- methylated a-SiO2 slab modeling SiOCH, bearing 2.8 Si-CH3 groups and 1.4 OH groups per nm², reaction O-H* + SiCl4 → O-SiCl3* + HCl, surface cell area 1.45 nm², p = 10 Pa: transition-state theory on r2SCAN+rVV10 (remark: not checked against measurements; one patch of a glass that a learned potential made; the slab may have a lower form) k_B T² d ln k_des/dT for the gaseous product at 250 °C 0.17 eV, log₁₀ of the Arrhenius prefactor for desorption of the gaseous reaction product, in s⁻¹, at 250 °C 13.7, log10 of the desorption rate constant of the gaseous product in s⁻¹ at 250 °C 12.2
- Ru(0001), with a quarter layer of O in hcp hollows (2×2), Si atom (bonded to H and 3 N) of intact adsorbed SiH(NMe2)3, coverage 0.99 per nm²: r2SCAN on r2SCAN+rVV10 geometries (remark: at best metastable, as a reacted form is lower) ground-state q_Bader(Si) 2.91 e, final-state Bader charge of Si, including the core-hole charge 2.44 e, increase in the adsorbate's Bader electron population with the core hole (an overestimate of the charge transfer) 0.64
- bare Mo(110), reaction MoCp2H2 → MoH(C5H5)2* + H* (MoCp2H2 = bis(cyclopentadienyl)dihydridomolybdenum) at a full inhibitor layer of (dimethylamino)trimethylsilane (bound by SiMe3(NMe2) → SiC5H14N* + ½ H2; 2.0 per nm²), 1.54 nm² cell: optB88-vdW//r2SCAN+rVV10 (remark: not checked against measurements; the inhibitors move aside, over an unknown barrier) reaction energy from the separated reactants to the adsorbed products -1.56 eV
- brookite TiO2 with 4 Al for Ti and 4 Ta for Ti in 8 formula units, lowest arrangement found, stress-free: r2SCAN+rVV10 (remark: this method missed its lab check; these methods wrongly put other TiO2 phases below rutile; the brookite cell's phonons weren't tested) E − E_rutile -7.0 meV per formula unit
- the reaction CHNH2* → CHNH* + H* on Al-terminated θ-CuAl2(001): r2SCAN+rVV10//rev-vdW-DF2 (remark: not checked against measurements) ΔE of reaction with adsorbates at infinite separation 0.65 eV
- H on freestanding ML-WS2, surface coverage 0.72 /nm²: r2SCAN+rVV10 Q_Bader(adsorbate), net 0.02 e, adsorption-induced change in vacuum level, ΔE_vac -0.13 eV, modulus of the adsorbate's Hirshfeld-projected spin magnetic moment 0.12 μB
- RuSi (Pm-3m), isolated [100] wire in vacuum, 0.81 nm in diameter,, 12-atom Ru6Si6 repeat unit: r²SCAN (remark: not checked against measurements; magnetic here, unlike the bulk, perhaps spuriously) formation energy per atom relative to the parent bulk crystal at 0 K 0.891 eV/atom, energy relative to bulk, normalised to the nominal surface area (T = 0 K) 2.32 J/m^2
- m-HfO2, Y(Hf) defect, net magnetization 2 μB (q = +1), 1 μB (q = 0): DD-r2SCAN (remark: the same atoms are lower as another defect; such values missed their lab check) accepting-mode phonon energy ħΩ for charge state +1, along the +1/0 configuration coordinate 25 meV, structural relaxation energy of the q = 0 state from the atomic positions of the q = +1 state 1.19 eV, Huang–Rhys factor in charge state 0, starting from the geometry of charge state +1 36, accepting-mode phonon energy ħΩ for charge state 0, along the +1/0 configuration coordinate 28 meV
- amorphous InGaZnO_x (In/Ga/Zn molar ratio 4/1/1), In atom (bonded to 6 O; 3.81 Å from the defect) at interstitial H (charge -1; as a hydroxyl; nearest metals Zn at 2.3 Å, Ga at 2.5 Å, In at 2.5 Å, Zn at 2.7 Å and Ga at 2.8 Å): r²SCAN (remark: such values missed their lab check, which had only other elements; a learned potential made the glass; it may ionize in a larger cell; metals trap two of the electrons, and in HSE06 such forms are almost never as stable as charge +1) ¹¹⁵In nuclear quadrupole coupling constant (C_Q) -175 MHz, electric field gradient asymmetry parameter 0.07
- a-InGaZnO4 obtained at a quenching rate of 3 K ps⁻¹, O atom (bonded to 1 In and 2 Zn; to 1 In and 3 Zn without the defect; 3.57 Å from the defect) at interstitial H (charge -1; as a hydroxyl; nearest metals Ga at 2.3 Å, Zn at 2.5 Å, Zn at 2.6 Å, In at 3.0 Å and Zn at 3.1 Å): HSE06 on r2SCAN geometries (remark: such values missed their lab check; a learned potential made the glass; it may ionize in a larger cell; metals trap two of the electrons, and in HSE06 such forms are almost never as stable as charge +1) nuclear quadrupole coupling constant C_Q of ¹⁷O 3.39 MHz
- gas-phase dissociative ionization e⁻ + NiF(dmamp) → Ni(dmamp) + F⁺ + 2 e⁻, dmamp: 1-dimethylamino-2-methyl-2-propoxo: ωB97M-V//ωB97X-D3(BJ) (remark: not checked against measurements) thermochemical reaction threshold ΔE(0 K) 22.72 eV
- Si(001)-2×1 with adsorbed H on all spectator sites, band of the antisymmetric Ge-H stretch of GeH3 bonded to Si (mixed with the antisymmetric Ge-H stretch of GeH3 bonded to Ge; 2 modes per cell) at the reacting site after the step Ge2H6(g) → GeH3* + GeH3* (at neighbouring atoms of two dimers in one row (bare Si and bare Ge)), slab model with a cell area of 2.4 nm²: GGA-PBEsol (remark: not checked against measurements; the product may have lower forms; rough, from few k-points) in-plane IR intensity per cell (x + y) 100 km/mol
- amorphous InGaZnO_x (In/Ga/Zn molar ratio 5/1/3), O atom (bonded to 4 In; 2.65 Å from the defect) at interstitial H (charge +1; as a hydroxyl; nearest metals In at 2.5 Å, In at 2.5 Å, In at 3.0 Å, In at 3.0 Å and In at 3.0 Å): HSE06 on r2SCAN geometries (remark: such values missed their lab check; a learned potential made the glass) nuclear quadrupole coupling constant C_Q of ¹⁷O 3.14 MHz
- dissociative attachment (e + AsO → As + O⁻, gas phase): r2SCAN-D4//ωB97X-D3(BJ) (remark: not checked against measurements) thermochemical reaction threshold ΔE(0 K) 3.47 eV
- α-Al2O3 (R-3c), Vac(O)–C(O), charge 0, C1 symmetry, local vibrational mode: the highest of 2: RPBE at r2SCAN's lattice (remark: its lab check passed, but had no case like this) ν_harm 1057 cm⁻¹
- protolytic elimination of HF from AlF3 + HCl to form AlClF2 in the gas phase: PBE0-D3(BJ)//ωB97X-D3(BJ) (remark: the same calculation in ωB97M-V missed its lab check on activation energies; the saddle lies below the separated products) enthalpy of the singlet transition state relative to the separated reactants at 298 K -34.3 kJ/mol
- dissociation of gaseous Rh(OH) into Rh and OH: B2GP-PLYP-D3(BJ)//ωB97X-D3(BJ) (remark: not checked against measurements; a ground state's spin is unsure; an atom's spin-orbit lowering may be too small) energy required to break the bond at T = 0 K 2.95 eV
- polar orthorhombic (Pca21) Hf0.5Zr0.5O2 with Lu on 6.25% of the cation sites and compensating vacancies on 1.56% of the O sites, (111) film at -2% biaxial strain, one quasi-random Hf15Zr15Lu2O63 cell: DFT-LDA (remark: not checked against measurements) average clamped static dielectric constant 21.9, out-of-plane static dielectric constant at fixed strain 22.3, one third of the trace of the optical dielectric tensor 5.27, long-axis (a) static dielectric constant, strain-clamped 18.9, ε_22^S (static) 23.0, polar-axis (c) static dielectric constant, strain-clamped 23.7
- gaseous TaF2(NH2)⁺, doublet, cation of: amidodifluorotantalum: ωB97X-D3(BJ) zero point energy (ZPE) 0.813 eV, minimum harmonic frequency ω_min 89 cm⁻¹, highest harmonic frequency 3575 cm⁻¹
- wurtzite GaN (P63mc), Fe on Ga's site next to a vacancy of N, charge +2, spin 2, about Cs symmetry, nucleus: N with 3 Ga at 1.92 to 1.96 Å and 1 Fe at 1.93 Å, 1.93 Å from the atom with the most spin: PBEsol on HSE06 geometries isotropic ¹⁴N hfcc 3.08 MHz, dipolar hyperfine coupling T of ¹⁴N (A∥ = A_iso + 2T) 0.79 MHz, quadrupolar coupling constant C_Q for nitrogen-14 -0.75 MHz, N↑ − N↓ in the atom's Voronoi cell 0.170 electrons
- gaseous CuCl(SMe2)⁺, doublet, cation of: chloro(dimethyl sulfide)copper: ωB97X-D3(BJ) Cu–Cl separation 2.058 Å, Cu–S separation 2.203 Å, angle subtended at Cu by Cl and S 118 °
- pair of neutral Al atoms in vacuum, lowest electronic state found, relative to the separated-atom limit: scalar-relativistic PBE0 (remark: not checked against measurements) interaction energy at a separation of 0.35 Å 1116.4 eV, interaction energy at a separation of 0.4 Å 815.5 eV, interaction energy at a separation of 0.45 Å 623.0 eV, interaction energy at a separation of 0.5 Å 494.1 eV, interaction energy at a separation of 0.6 Å 290.9 eV, interaction energy at a separation of 0.7 Å 171.1 eV
- amorphous TiO2 surface with an OH density of 4.1 nm⁻², full inhibitor layer of (dimethylamino)trimethylsilane (bound by SiMe3(NMe2) + H* → SiC3H9* + C2H7N), 1.46 nm² surface unit cell, packing density 3.4 molecules/nm²: r2SCAN+rVV10 (remark: one patch of a glass that a learned potential made) top of the occupied states of the slab on the absolute (vacuum) energy scale -6.63 eV, E_CBM − E_vac of the slab -3.60 eV
- gaseous Pt(PF3)4, name: tetrakis(trifluorophosphine)platinum: ωB97M-V//ωB97X-D3(BJ) P 3p character of the excess-electron orbital in the relaxed anion 62 %, F 2p character of the excess-electron orbital in the relaxed anion 22 %, P 3s character of the excess-electron orbital in the relaxed anion 6 %, proportion of the added electron's orbital lying outside the occupied shells of the free atoms at the optimized anion geometry 7 %, excess-electron orbital RMS radius (optimised anion) 2.1 Å
- NiSi2 (Fm-3m), Sb on Si's site: RPBE (remark: not checked against measurements) Ω_rel 14.8 Å^3, biaxial strain coefficient of the formation energy, (001) plane, tensile strain positive -74 meV/%, strain derivative of the defect formation energy under uniaxial tension along [100] -22 meV/%
- oxidative attack of H2O2 together with HF on the Si–Si bond of the silicon model cluster Si(SiH3)2(OH)-SiH3 in water, microsolvated by 3 additional waters, 1 M etchant with its components preassociated, oxidation in a single step: ωB97M-V/SMD//B3LYP-D4 (remark: this method missed its lab check) Gibbs free energy barrier at 25 °C (largest rise from the reactants or any preceding minimum) 103.5 kJ/mol, log10 of the per-bond transition state theory rate in s⁻¹ at 25 °C with 1 M preformed etchant complex -5.3
- perovskite-structured CaZrO3, epitaxial (111) film, -2% in-plane biaxial strain, P21/c symmetry: r2SCAN+rVV10 (remark: not checked against measurements) average Ca bond length 2.418 Å, shortest Ca bond length 2.294 Å, effective coordination number (ECN) of calcium 6.3, maximum atomic displacement of Ca relative to its ideal position 0.32 Å, average Zr bond length 2.088 Å, shortest Zr bond length 2.078 Å
- gaseous dmae, name: 2-dimethylaminoethoxyl radical: ωB97M-V//ωB97X-D3(BJ) O 2p component of the MO emptied upon vertical ionization 86 %, H 1s component of the MO emptied upon vertical ionization 11 %, hole-orbital RMS radius (vertical ionisation) 1.2 Å
- the aqueous conversion of [Co(C2H3O2)(H2O)5]²⁺ (octahedral, singlet, ligand bound by 1 carboxyl O) to [Co(C2H3O2)(H2O)4]²⁺ (octahedral, singlet, ligand bound by 2 carboxyl O), balanced by liquid water; ligand, in any protonation state: acetate: PBE0-D3(BJ)/SMD//B3LYP-D4 with no outer waters (remark: not checked against measurements) change in standard Gibbs free energy at 25 °C 11.5 kJ/mol
- the reaction N2* → 2 N* on Si-terminated C49-TiSi2(021) (axes a < c < b): r2SCAN+rVV10//rev-vdW-DF2 (remark: not checked against measurements) ΔE of reaction with adsorbates at infinite separation -2.51 eV
- the gas-phase dissociation Al(SiH3)3⁺ → Al(SiH3)2 + SiH3⁺: ωB97M-V//ωB97X-D3(BJ) (remark: not checked against measurements) dissociation energy D_0 2.59 eV
- beta-Si3N4 (0001) surface, 6.0 NH2/nm² + 6.0 NH/nm², reaction N-BCl2* + NH3 → N-BCl(NH2)* + HCl (co-reactant's ligand exchange; following N-H* + BCl3 → N-BCl2* + HCl; the grafted B is bonded to one NH of the surface), 1.50 nm² simulation cell: ωB97M-V//r2SCAN+rVV10 (remark: r2SCAN+rVV10 missed its lab check on barriers) activation energy from the adsorbed state 0.40 eV, saddle-point energy relative to the separated reactants -0.50 eV, reverse activation barrier measured from the adsorbed final state 0.66 eV, effective energy barrier including the desorption step (largest climb from any state to any later state) 1.06 eV